DFT results

compound, space group, theory, E_f [eV per atom]
Ta₂SiC, P6₃/mmc, RPA@r²SCAN, -0.6
PdNiSn2, P4mm, RPA@r²SCAN, -0.3